Calculated properties

Q: What does DFT (PBEsol) give for the (11-20) surface of Mg6Pd2Cu (P-3m1) (4.6 Å thick film)?
A: The work function is 3.48 eV.

Task: estimate the vdW-DF2 result for a sheet of NbSn2PtS8 (P2/m) (2 layers thick) (remark: doubtful).
Answer: work function 6.09 eV

Task: estimate the TM result for antimony on the arsenic site (SbAs) in MgSiPAs (I212121) (1 in every 10 substituted).
Answer: calculated largest eigenvalue gap in the neighborhood of the Fermi level 1.207 eV and calculated occupied-unoccupied gap 1.207 eV

Task: estimate the MACE-MPA-0 (machine-learned potential) result for neutral carbon on the silicon site (CSi) (next to 1 C) in GeSi4C (Imm2) (30 atoms per supercell, pure elements as reference).
Answer: formation energy 1.35 eV

Task: estimate the WC result for ordered Cd0.25Zn0.75Te (Pmm2).
Answer: calculated largest eigenvalue gap in the neighborhood of the Fermi level 1.012 eV and calculated occupied-unoccupied gap 1.012 eV

Q: What does WC give for the (11-20) surface of Ga5PAs3Sb (R3m) (8.1 Å film) (remark: doubtful: it includes the strain energy of another functional's geometry)?
A: The surface energy σ is 0.62 J/m².

Q: What does r2SCAN+SOC give for a neutral missing copper atom (VCu) in AuCuIn4 (P4/mmm) (24 atoms per supercell, pure elements as reference) (remark: doubtful)?
A: The formation energy is 0.61 eV.

Task: estimate the r2SCAN meta-GGA result for the (100) surface of Ta6VFe (I4/mmm) (8.9 Å thick film).
Answer: work function 4.73 eV